DFT results

With RPBE//rev-vdW-DF2, we obtain for decomposition of adsorbed C2H5 to adsorbed CH3 and adsorbed CH2 on the Co(0001) surface an E_TS − E_IS, with the adsorbed reactant as initial state of 1.11 eV.
Calculations on the gas-phase reaction Se(OMe)2 → SeH(OMe) + HCHO with r²SCAN-D4//PBE0-D3(BJ) (remark: not checked against measurements) yield a reaction enthalpy at 298 K of 49.9 kJ/mol.
Calculations on gaseous RuH(CO)3 (name: tricarbonylhydridoruthenium) with ωB97X-D3(BJ) yield a d(Ru–H) of 1.658 Å, a Ru–C interatomic distance (central atom to ligand) of 1.952 Å, a smallest C–Ru–C bond angle of 98 deg, a maximum C-Ru-C angle of 164 deg, a minimum bond angle θ(C–Ru–H) of 82 deg and a ∠(C–Ru–H)_max of 180 deg.
Calculations on the gas-phase dissociative electron attachment e⁻ + AlH(OiPr) → AlH + OiPr⁻ with CCSD(T)//ωB97X-D3(BJ) (remark: not checked against measurements) yield a thermochemical threshold at 0 K of 1.70 eV.
With PBEsol on rescaled r²SCAN geometries, we obtain for a free-standing (111) slab, 1.76 nm thick, of rhodium (Fm-3m) (thickness: 8 atomic layers, top-side adsorbate: ordered F at 8 atoms/nm², temperature: 300 K, transport direction: [10-1]) (remark: not checked against measurements; for the clean film: the relaxation wasn't fully converged; for the clean film: functionals differ widely on its moments) a G_bal/G_bal,clean along the same crystal direction of 0.891.
With r²SCAN+rVV10, we obtain for Hf0.5Zr0.5O2:Al (Pca2₁, 6.25% cation-site substitution, 1.56% of O sites vacant for charge balance) (Hf15Zr15Al2O63 SQS (one configuration), (111) film, in-plane strain +1% biaxial, single domain, long axis labelled 1, polarization axis labelled 3 with its sense taken from the fluorite parent) (remark: not checked against measurements) an effective thin-film piezoelectric coefficient d33,f (substrate-clamped, along the surface normal) of -1.52 pm/V.
With transition-state theory on r²SCAN+rVV10, we obtain for the reaction Mo(CO)6 → Mo(CO)5* + CO* at a full inhibitor layer of CF3COOH (bound by CF3COOH → C2OF3* + O* + ½ H2; 3.4 per nm²) on bare (110) face of tungsten (surface cell area 1.48 nm², p = 10 Pa) (remark: not checked against measurements; a higher saddle may lie on the way; the inhibitors move aside, over an unknown barrier; the product can fall back, so it assumes a further step that takes 1 s; with estimated vibrations) a log10(net TOF / s⁻¹) at 150 °C, without competing reactions of -5.1, a log10(net TOF / s⁻¹) at 250 °C, without competing reactions of -7.1 and a log10(net TOF / s⁻¹) at 350 °C, without competing reactions of -8.4.
With HSE06 (relaxed in HSE06), we obtain for N2 as a molecular interstitial in an amorphous oxide with cation composition Ga:Zn = 1:5 (vs. gas-phase N2, Fermi level set to the CB edge, site by a void, relaxed structure for q = 0: N2 molecule, zero metal coordination on each N) (remark: a learned potential made the glass; not checked against measurements; without dispersion; one site in one model) a ΔE_f (charge 0) of 0.85 eV.